Calculations on KNaAg4S3 (Cm) with PET-OMAD-S (machine-learned potential) yield an average volume per atom of 20.9 Å^3/atom.
Calculations on a 2D slab of ZnI$_2$ (P4$_2$/nmc, #137) (2L) with rVV10 yield an E$_{vac}$ − E$_{CBM}$ of 3.77 eV.
With DFT-r2SCAN, we obtain for the (1 0 0) surface of Ti$_5$WC$_6$ (C2/m, #12) (12.8 Å thin film) a work function φ of 3.96 eV.
With DFT-r2SCAN, we obtain for SnTiSr$_2$O$_6$ (I4/m, #87) a lattice parameter a of 5.608 Å, a unit-cell edge length c of 8.040 Å, a ρ of 5.750 g/cm3, a mean nearest-neighbour distance of 2.103 Å and a minimum nearest-neighbour distance of 1.961 Å.
With DFT-r2SCAN, we obtain for a 2D slab of VZrHfTe$_6$ (Cm, #8) (1L) a magnetization M of 0.20 Bohr magnetons per atom.
Calculations on CdB$_2$H$_8$ (P4$_2$nm, #102) with PET-OMat-S+D3(BJ) (machine-learned potential) yield an E$_f$ of -0.02 eV per atom.
With DFT-PBE, we obtain for a neutral As vacancy in K2GeAs2 (Ibam) (30-atom cell, from the pure elements) (remark: doubtful: it includes the strain energy of another functional's geometry) a ΔE$_f$ of 1.30 eV.
With DFT-PBE, we obtain for a 2D slab of NbTaSe$_2$Te$_2$ a lattice parameter a of 3.546 Å, a lattice parameter b of 6.196 Å, a mean nearest-neighbour distance of 2.665 Å, a height difference Δz between the highest and lowest atoms of 3.863 Å and an average distance between Se and its 3 nearest neighbours of 2.601 Å.
With SevenNet-0+D3(BJ) (machine-learned potential), we obtain for TiGeO$_4$ (Cmmm, #65) an average volume per atom of 10.1 Å^3/atom.
Experiment gives TaC (Fm-3m) a bulk modulus of 330 GPa (298 K, isothermal). With DFT-PBEsol, we obtain for B1 TaC a bulk modulus B of 346 GPa.
With DFT (LDA), we obtain for FeMnPBr (Pmm2, #25) a magnetization M of 0.99 Bohr magnetons per atom.
With DFT-r2SCAN, we obtain for the (0 0 1) surface of W$_5$Nb$_2$ (C2/m, #12) (5.2 Å thin film) an electronic density of states near the Fermi level (within about 0.2 eV) of 0.949 states/eV per atom.